Computed values

1. low-density amorphous InGaZnO4 (5.53 g/cm³), In atom (bonded to 6 O at 2.05 to 2.42 Å), non-defective cell, melt-quench realization 8: r²SCAN with semicore states (remark: such values missed their lab check, which had only other elements; a learned potential made the glass) ¹¹⁵In quadrupolar coupling constant C_Q -218 MHz
2. Si on In's site in free-standing monolayer InSe: HSE (remark: depends on the cell's size; not checked against measurements) formation energy when neutral (from diamond-structure Si and solid In) 1.84 eV
3. TiO2:Al,H (rutile, 1 Al_Ti + 1 H_i in 8 f.u.), -2% biaxially strained (110) film, most favorable arrangement found, P1 structure, a ≤ b in the ideal rutile setting: r²SCAN+rVV10 (remark: not checked against measurements; the cell is polar, so this may be a frozen ferroelectric's response; undoped rutile TiO2 comes out much too soft; includes local shifts around the defects) P_ionic from formal oxidation states 14.1 μC cm⁻²
4. gaseous OsI4, name: osmium tetraiodide: B2GP-PLYP-D3(BJ)//ωB97X-D3(BJ) (remark: not checked against measurements; probably a little low, as the bonds to iodine come out too short) vertical detachment energy (VDE) of the anion 3.76 eV